Calculated properties

At the ωB97M-V//r2SCAN+rVV10 level, the reaction Al* + F* + Zn(C2H5)2(g) → Al(C2H5)* + ZnF(C2H5)(g) at a top Al atom (originally bonded to 5 F) on α-AlF3(01-12) at its fivefold site (1.92 nm² cell) (remark: not checked against measurements; a state may be metastable) shows a ΔE_uptake of the ligand of 1.29 eV.
At the r2SCAN+rVV10 level, the reaction Hf(C2H5)2* + F* + C2H6(g) → Hf(C2H5)3* + HF(g) at a top Hf atom (originally bonded to 5 F and 1 O) on amorphous HfO2 with 6.7 F per nm² (1.19 nm² cell) (remark: not checked against measurements; a state may be metastable; one patch of a glass that a learned potential made; the surface is metastable, as it has a lower form) shows a ΔE_uptake of the ligand of 2.87 eV.